DFT results

With HISS, we obtain for the (100) face of Cd5S2Te3 (Imm2, no. 44) (6.6 Å film) an ionization energy of 6.29 eV.
With DFT (PBEsol), we obtain for the point defect v_V (q = 0) (site 1 of 4) in V8GaC4 (vanadium gallium carbide) (P-1, no. 2) (26-atom cell) a density of states within about 0.4 eV of the Fermi level of 0.735 states/eV per atom.
With optB86b-vdW, we obtain for I substituting for Te in a sheet of GeTiTe3 (1 in 24) a density of states within about 0.4 eV of the Fermi level of 0.754 states/eV per atom.
Calculations on IrGaGe2 (Cmcm) with vdW-DF3-opt2 yield a density of states within about 0.2 eV of the Fermi level of 0.218 states/eV per atom.